Task: estimate the r²SCAN+rVV10 result for cubic Rb2SBr6 in Fm-3m.
Answer: energy separation between the two highest valence bands 0.00 eV

Q: What does r²SCAN give for Ca2Pt2Al3Sn in Cm?
A: The electronic density of states N(E_F) with SO coupling is 0.36 per eV per atom.

Q: What does HSE06 give for orthorhombic HfAu4 in Pnma?
A: The calculated band gap is 0.00 eV.

Q: What does r²SCAN+rVV10 give for C5H12N8O8 in I-4?
A: The average Bader volume per C atom is 7.1 Å³, the average Bader volume per H atom is 4.2 Å³, the average Bader volume per O atom is 14.6 Å³ and the average Bader volume per N atom is 8.7 Å³.

Q: What does r²SCAN+rVV10 give for monoclinic Sn5GeCl12 in C2/m?
A: The mean Bader charge on tin atoms is 1.34 e, the mean Bader charge on germanium atoms is 1.19 e and the mean Bader charge on chlorine atoms is -0.66 e.

Task: estimate the r²SCAN result for tetragonal Y3PdAl2 in P4/mmm.
Answer: maximum ρλ over the transport axes 29.3 ×10⁻¹⁶ Ω m²

Q: What does r²SCAN give for LiLaO2 in P21/c?
A: The r2SCAN band gap without spin-orbit coupling is 4.25 eV.

Q: What does r²SCAN give for triclinic YZr4O9 in P1?
A: The compression modulus is 191 GPa.

Task: estimate the r²SCAN result for cubic MgPt7 in Fm-3m.
Answer: ratio of absorption cross-section to particle volume for a small sphere suspended in water at wavelengths of 400 to 700 nm 16 μm²/μm³ and ratio of absorption cross-section to particle volume for a small sphere suspended in water at wavelengths of 700 to 1350 nm 1.9 μm²/μm³

Q: What does r²SCAN shifted to the HSE06 gap give for CaAl2O4 in P63?
A: The static index of refraction (electronic only) is 1.63, the ε_inf is 2.67, the RI at 589 nm is 1.65, the birefringence Δn at long wavelengths is 0.010, the Δn at 589 nm is 0.010 and the constringence is 60.
As measured, CaAl2O4 (P21/c) has a refractive index of 1.643 (at 589 nm) and a size of the birefringence of 0.02 (single crystal, at 589 nm).

Task: estimate the r²SCAN+U result for orthorhombic BaY2NiO5 in Immm.
Answer: effective mass of electrons 0.79 m0

Q: What does r²SCAN give for tetragonal Ir4PtIn5 in P4/mmm?
A: The absorptive part of the interband relative permittivity at 3 eV is 12 and the absorptive part of the interband relative permittivity at 5 eV is 7.4.

Task: estimate the r²SCAN result for hexagonal LaIr3Al2 in P6/mmm.
Answer: volume per atom 17.5 Å3/atom

Task: estimate the r²SCAN result for orthorhombic Mg2CoIrAs2 in Ibam.
Answer: calculated electronic band gap E_g with SOC included 0.00 eV

Task: estimate the r²SCAN result for orthorhombic Nd3SbO7 in Cmcm.
Answer: compression modulus 158 GPa

Task: estimate the r²SCAN result for Sc2ZnGa2 in P4/mbm.
Answer: bare plasma frequency ω_pl 3.87 eV, v_F,rms 5.19 ×10⁵ m/s, ρ_0 × λ 18.1 ×10⁻¹⁶ Ω m², ω_p,min 3.46 eV, ħω_p (max) 4.05 eV and ρλ along the most favorable axis 17.8 ×10⁻¹⁶ Ω m²

Q: What does r²SCAN give for tetragonal Sr2CuAu4Ge3 in P-4m2?
A: The density of states at the Fermi energy is 0.34 per eV per atom.

Task: estimate the r²SCAN result for tetragonal Mg8ZnIn5 in I-4.
Answer: maximum ρλ over the transport axes 17.0 ×10⁻¹⁶ Ω m²

Q: What does r²SCAN+rVV10 give for orthorhombic FrK3Se2 in Pmc2_1?
A: The mean Bader charge on francium atoms is 0.71 e, the mean Bader charge on potassium atoms is 0.77 e and the mean Bader charge on selenium atoms is -1.52 e.

Q: What does r²SCAN+rVV10 give for orthorhombic Ca2GaBiSb in Pmmn?
A: The density of states at the Fermi energy is 0.28 per eV per atom.

Q: What does r²SCAN give for LiAc2IrO6 in P21/c?
A: The mean Bader charge on lithium atoms is 0.91 e, the mean Bader charge on actinium atoms is 2.29 e, the mean Bader charge on iridium atoms is 1.94 e and the mean Bader charge on oxygen atoms is -1.24 e.

Q: What does r²SCAN give for tetragonal LaAg2Al2 in I4/mmm?
A: The single-crystal elastic constant C11 is 133 GPa, the single-crystal elastic constant C12 is 38.8 GPa, the single-crystal elastic constant C13 is 68.1 GPa, the single-crystal elastic constant C33 is 110 GPa, the single-crystal elastic constant C44 is 37.7 GPa and the single-crystal elastic constant C66 is 29.9 GPa.

Q: What does r²SCAN give for orthorhombic Na2Ba3Pd in Cmmm?
A: The shortest Ba–Pd distance is 3.17 angstrom and the shortest Na–Na distance is 3.67 angstrom.

Q: What does HSE06 give for triclinic C2H16N2Na4O16P4Zn in P-1?
A: The calculated band gap is 6.65 eV.